Computed values

| Crystal | Symmetry | Method | Result |
|---|---|---|---|
| half-Heusler NiZnSb | - | Meep, on r2SCAN | wire-grid extinction ratio at 248 nm 29.3 dB; wire-grid transmittance at 248 nm 47 % |
| orthorhombic LiTaNb2 | Cmmm, no. 65 | r2SCAN, with independent particles | film's extinction coefficient k at 193 nm 2.58; film's refractive index n at 193 nm 1.25; thickness for an optical density of 3 at 193 nm 43 nm |